Q: What does r²SCAN give for a neutral Zn vacancy in Ba2AuZn3 [Fmmm] (Zn-rich)?
A: The energy of formation is 0.5 eV.